DFT results

Task: estimate the r2SCAN result for W_Nb× (site 4 of 6) in Nb₁₄WRh in Cmmm (32-atom supercell).
Answer: average outward relaxation of the first-neighbor shell around the defect -0.026 Å and greatest distance moved by any host atom 0.044 Å

Task: estimate the r2SCAN result for Cs3RbPd2H8 in P-4.
Answer: theoretical energy band gap 3.20 eV

Task: estimate the r2SCAN+D3(BJ) result for a neutral S vacancy (site 6 of 7) in TaW3S7Se in Pm (24-atom cell, from the pure elements).
Answer: defect formation energy 3.75 eV

Task: estimate the LDA result for the (010) face of MgRuGa₂ in P2₁/c (11.1-Å-thick slab).
Answer: work function φ 4.57 eV

Q: What does PBEsol give for RbNaTlBi in R3m?
A: The atomic volume is 37.8 Å^3/atom.

Task: estimate the r2SCAN+SOC result for a neutral Mo vacancy in Ti3MoC4 in R-3m (32-atom cell).
Answer: DOS within ~0.4 eV of E_F 0.246 states/eV per atom

Q: What does r2SCAN give for a neutral Sn vacancy (site 2 of 4) in AuCu3Sn4 in P-3m1 (48-atom cell, from the pure elements)?
A: The defect formation energy is 1.52 eV.

Task: estimate the r2SCAN+D3(BJ) result for Rh₄Pd in Immm.
Answer: theoretical energy band gap 0.00 eV

Q: What does optPBE-vdW give for V_N× (next to 1 Ge, 2 Si and 1 Zr) in ZrGe₂Si₃N₈ in Imm2 (28-atom host supercell, chemical potentials taken from the elemental phases) (remark: doubtful: it includes the strain energy of another functional's geometry)?
A: The defect formation energy is 2.71 eV.

Q: What does r2SCAN+D3(BJ) give for Si_S in hexagonal GaS (1 in every 16 substituted)?
A: The substitution energy E_sub is 3.85 eV.

Q: What does rVV10 give for Mo₆PtAl in P4̄m2?
A: The DOS within ~0.4 eV of E_F is 0.766 states/eV per atom.

Task: estimate the AM05 result for a thin film exposing the (110) face of ScAuAg (about 7 Å thick, with copper in place of the outermost silver).
Answer: DOS within ~0.2 eV of E_F 0.694 states/eV per atom

Q: What does r2SCAN give for the (112̄0) face of BeCdHgS₃ in P3m1 (5.8-Å-thick slab)?
A: The theoretical smallest valence-to-conduction band gap at the same k-point is 2.125 eV.

Task: estimate the PBEsol result for the (112̄0) face of Co₃CuAl₂ in P3m1 (5.2-Å-thick slab).
Answer: mean nearest-neighbor separation 2.363 Å, slab thickness between the outermost nuclei 4.284 Å and minimum nearest-neighbour distance 2.299 Å

Q: What does PBEsol give for N_O (next to 1 Hf and 1 Zr) in Ba₃Hf₂ZrO₉ in P3̄m1 (1 in every 18 substituted)?
A: The total magnetic moment per cell is 1 μB and the maximum local spin moment is 0.637 μB.

Q: What does AM05 give for Ga_Al× (3-fold site) in Ga₅Al₂N₅P₂ in P1 (28-atom host supercell, chemical potentials taken from the elemental phases) (remark: doubtful: it includes the strain energy of another functional's geometry)?
A: The defect formation energy is 1.26 eV.